amorphous InGaZnO4 of low density (5.53 g/cm³), O atom (bonded to 1 In, 2 Ga and 1 Zn; 3.66 Å from the defect) at an O vacancy (charge 0; the missing O was bonded to 1 Ga and 3 Zn; nearest metals Zn at 1.7 Å, Ga at 1.8 Å, Zn at 2.2 Å, Zn at 3.3 Å and Zn at 3.5 Å)
functional: LAK on r2SCAN geometries
remark: such values missed their lab check; a learned potential made the glass
¹⁷O quadrupole coupling constant (C_Q): -2.67 MHz